Calculated properties

Within r2SCAN+rVV10, trifluoroacetylacetone (enol) adsorbed on bare Ru(0001) (coverage 0.99 per nm², intact) is found to have a d_min(C_ads-Ru_surf) of 2.19 Å, a d_min(O_ads-Ru_surf) of 2.13 Å, a largest-magnitude change in C-O bond length on adsorption (signed) of 0.144 Å, a largest Δr(C–C) upon adsorption of 0.125 Å and a largest-magnitude change in C-H bond length on adsorption (signed) of 0.027 Å. Within rev-vdW-DF2, RuCp2 adsorbed on bare RuAl(110) (coverage 1.00 per nm², intact) (remark: at best metastable, as a reacted form is lower in r2SCAN+rVV10) is found to have a d_min(C_ads-Ru_surf) of 2.42 Å. Within rev-vdW-DF2, cyclo[C(CCH2)CCHCHCH] on Ru/Si-terminated CsCl-type RuSi(110) is found to have a d_min(C–Ru), adsorbate C to surface Ru of 2.21 Å, a d_min(C–Si), adsorbate C to surface Si of 1.85 Å and a largest C-C bond length inside the adsorbate of 1.47 Å.